First-principles data

Task: estimate the r2SCAN meta-GGA result for Ta2NbV3Mn6 in No. 65 ((010) in-plane biaxial strain of +1%).
Answer: lattice constant a 4.220 Å, lattice constant b 12.45 Å, lattice constant c 5.974 Å, density 9.920 g/cm³, mean distance to the nearest neighbour 2.533 Å and shortest distance from V to its first shell of neighbours 2.509 Å